Simulation summary

InGaZnO$_{4}$ in a low-density amorphous state at 5.53 g/cm³, O atom (bonded to 1 In, 1 Ga and 2 Zn; 2.95 Å from the defect) at interstitial H (charge -1; as a hydroxyl; nearest metals Zn at 2.5 Å, Ga at 2.6 Å, In at 2.7 Å, Zn at 2.8 Å and Ga at 3.0 Å) by DFT (r2SCAN) (remark: such values missed their lab check; a learned potential made the glass; the structure isn't a minimum in HSE06; metals trap two of the electrons, and in HSE06 such forms are almost never as stable as charge +1; includes a lasting rearrangement of the glass) → ¹⁷O quadrupolar coupling constant C_Q 2.21 MHz, EFG tensor asymmetry 0.49
amorphous ternary oxide containing gallium and zinc in a mole ratio of 5 to 1, O atom (bonded to 2 Ga and 1 Zn; 3.45 Å from the defect) at an O vacancy (charge +2; the missing O was bonded to 2 Ga and 1 Zn; nearest metals Ga at 2.0 Å, Zn at 2.4 Å, Ga at 2.9 Å, Ga at 3.0 Å and Ga at 3.1 Å) by DFT (r2SCAN) (remark: such values missed their lab check; a learned potential made the glass; includes a lasting rearrangement of the glass) → ¹⁷O quadrupolar coupling constant C_Q 5.08 MHz, EFG tensor asymmetry 0.69
amorphous In-Ga-Zn-O (In:Ga:Zn = 1:3:2), O atom (bonded to 1 Ga and 3 Zn; to 1 In, 1 Ga and 2 Zn without the defect; 2.20 Å from the defect) at an O vacancy (charge +2; the missing O was bonded to 1 In, 1 Ga and 1 Zn; nearest metals Zn at 1.7 Å, Ga at 2.0 Å, In at 2.3 Å, Ga at 2.6 Å and Ga at 2.8 Å) by DFT (r2SCAN) (remark: such values missed their lab check; a learned potential made the glass) → ¹⁷O quadrupolar coupling constant C_Q 2.97 MHz, EFG tensor asymmetry 0.81
amorphous ternary oxide containing indium and zinc in a mole ratio of 1 to 2, O atom (neighbours In at 2.07 Å (which has 5 O), In at 2.16 Å (6 O), In at 2.19 Å (5 O), In at 2.24 Å (5 O); 2.63 Å from the defect) at interstitial H (charge -1; as H on metal; nearest metals In at 1.9 Å, In at 1.9 Å, In at 3.1 Å, Zn at 3.1 Å and Zn at 3.2 Å) by DFT (r2SCAN) (remark: such values missed their lab check; a learned potential made the glass; usually not the lowest form at this charge; the sign means little, as η is near 1) → ¹⁷O quadrupolar coupling constant C_Q 2.58 MHz, EFG tensor asymmetry 0.96
amorphous In-Ga-Zn-O (In:Ga:Zn = 4:2:3), O atom (neighbours In at 2.08 Å (which has 5 O), In at 2.09 Å (5 O), In at 2.11 Å (4 O); 2.45 Å from the defect) at interstitial H (charge -1; as H on metal; nearest metals In at 1.8 Å, In at 2.2 Å, Zn at 2.4 Å, In at 2.5 Å and In at 3.1 Å) by HSE06 on r2SCAN geometries (remark: such values missed their lab check; a learned potential made the glass; usually not the lowest form at this charge) → ¹⁷O quadrupolar coupling constant C_Q 5.91 MHz, EFG tensor asymmetry 0.22
amorphous In-Ga-Zn oxide (In:Ga:Zn = 5:1:3), O atom (bonded to 3 In and 1 Zn; 3.74 Å from the defect) at an O vacancy (charge +2; the missing O was bonded to 2 In and 2 Zn; nearest metals Zn at 2.3 Å, In at 2.6 Å, Zn at 2.8 Å, In at 2.8 Å and Ga at 3.1 Å) by HSE06 on r2SCAN geometries (remark: such values missed their lab check; a learned potential made the glass; includes a lasting rearrangement of the glass) → ¹⁷O quadrupolar coupling constant C_Q 1.60 MHz
amorphous ternary oxide containing gallium and zinc in a mole ratio of 2 to 1, O atom (bonded to 2 Ga and 1 Zn; 3.49 Å from the defect) at an O vacancy holding one H (charge -1; as H on metal; the missing O was bonded to 2 Ga and 1 Zn; nearest metals Ga at 1.4 Å, Zn at 1.5 Å, Ga at 2.1 Å, Zn at 3.1 Å and Ga at 3.3 Å) by DFT (r2SCAN) (remark: such values missed their lab check; a learned potential made the glass; metals trap two of the electrons, and in HSE06 such forms are almost never as stable as charge +1) → ¹⁷O quadrupolar coupling constant C_Q 5.56 MHz, EFG tensor asymmetry 0.41
amorphous Ga-Zn oxide (Ga:Zn = 1:1), O atom (bonded to 3 Zn; 2.97 Å from the defect) at an O vacancy holding two H (charge +2; as one H on metal and a hydroxyl; the missing O was bonded to 2 Ga and 1 Zn; nearest metals Ga at 1.7 Å, Ga at 2.1 Å, Zn at 2.2 Å, Zn at 3.3 Å and Zn at 3.5 Å) by HSE06 on r2SCAN geometries (remark: such values missed their lab check; a learned potential made the glass) → ¹⁷O quadrupolar coupling constant C_Q 4.96 MHz
amorphous In-Ga-Zn-O (In:Ga:Zn = 3:1:1), O atom (neighbours Zn at 1.93 Å (which has 4 O), Zn at 1.94 Å (4 O), Zn at 1.96 Å (4 O), In at 2.09 Å (5 O); 2.98 Å from the defect) at an O vacancy (charge +2; the missing O was bonded to 2 In and 2 Zn; nearest metals Zn at 2.2 Å, Zn at 2.7 Å, In at 2.9 Å, Ga at 3.1 Å and Ga at 3.1 Å) by HSE06 on r2SCAN geometries (remark: such values missed their lab check; a learned potential made the glass) → ¹⁷O quadrupolar coupling constant C_Q 2.64 MHz, EFG tensor asymmetry 0.41
Ga$_{2}$O$_{3}$ in the amorphous state, O atom (bonded to 3 Ga; 2.64 Å from the defect) at an O vacancy (charge 0; the missing O was bonded to 3 Ga; nearest metals Ga at 1.3 Å, Ga at 1.7 Å, Ga at 3.0 Å, Ga at 3.2 Å and Ga at 3.3 Å) by HSE06 on r2SCAN geometries (remark: such values missed their lab check; a learned potential made the glass; includes a lasting rearrangement of the glass) → ¹⁷O quadrupolar coupling constant C_Q 5.07 MHz
amorphous ternary oxide containing indium and zinc in a mole ratio of 1 to 1, O atom (bonded to 4 In; 2.87 Å from the defect) at an O vacancy holding one H (charge +1; as H on metal; the missing O was bonded to 4 In; nearest metals In at 2.1 Å, In at 2.1 Å, In at 2.4 Å, In at 2.5 Å and In at 3.6 Å) by HSE06 on r2SCAN geometries (remark: such values missed their lab check; a learned potential made the glass) → ¹⁷O quadrupolar coupling constant C_Q 3.55 MHz
amorphous In-Ga-Zn-O (In:Ga:Zn = 1:2:1), O atom (bonded to 3 Ga at 1.82 to 2.06 Å), pristine, quenched model 3 by DFT (r2SCAN) (remark: such values missed their lab check; a learned potential made the glass) → ¹⁷O quadrupolar coupling constant C_Q 5.36 MHz, EFG tensor asymmetry 0.46
amorphous In-Ga-Zn-O (In:Ga:Zn = 3:1:2), O atom (bonded to 1 In, 1 Ga and 2 Zn; 3.19 Å from the defect) at an O vacancy holding one H (charge +1; as H on metal; the missing O was bonded to 1 In, 1 Ga and 2 Zn; nearest metals Zn at 2.0 Å, Zn at 2.0 Å, In at 2.5 Å, Ga at 2.9 Å and Ga at 3.2 Å) by LAK on r2SCAN geometries (remark: such values missed their lab check; a learned potential made the glass) → ¹⁷O quadrupolar coupling constant C_Q -2.71 MHz
amorphous In-Ga-Zn-O (In:Ga:Zn = 2:3:1), O atom (bonded to 1 In, 1 Ga and 1 Zn; 3.83 Å from the defect) at an O vacancy holding one H (charge -1; as H on metal; the missing O was bonded to 2 In, 1 Ga and 1 Zn; nearest metals In at 1.5 Å, In at 1.8 Å, In at 2.6 Å, In at 2.8 Å and Ga at 3.4 Å) by HSE06 on r2SCAN geometries (remark: such values missed their lab check; a learned potential made the glass; metals trap two of the electrons, and in HSE06 such forms are almost never as stable as charge +1) → ¹⁷O quadrupolar coupling constant C_Q -4.99 MHz
amorphous ternary oxide containing indium and gallium in a mole ratio of 1 to 2, O atom (bonded to 3 Ga; 3.17 Å from the defect) at an O vacancy holding one H (charge -1; as H on metal; the missing O was bonded to 1 In and 3 Ga; nearest metals In at 2.0 Å, Ga at 2.1 Å, Ga at 2.2 Å, Ga at 2.4 Å and Ga at 3.2 Å) by HSE06 on r2SCAN geometries (remark: such values missed their lab check; a learned potential made the glass; metals trap two of the electrons, and in HSE06 such forms are almost never as stable as charge +1) → ¹⁷O quadrupolar coupling constant C_Q 4.43 MHz
amorphous In-Ga-Zn-O (In:Ga:Zn = 2:1:1), O atom (bonded to 1 In and 2 Ga; 2.79 Å from the defect) at an O vacancy (charge +2; the missing O was bonded to 1 In, 1 Ga and 2 Zn; nearest metals Zn at 1.9 Å, Ga at 2.0 Å, In at 2.0 Å, Zn at 2.7 Å and Zn at 3.7 Å) by HSE06 on r2SCAN geometries (remark: such values missed their lab check; a learned potential made the glass; includes a lasting rearrangement of the glass) → ¹⁷O quadrupolar coupling constant C_Q 5.38 MHz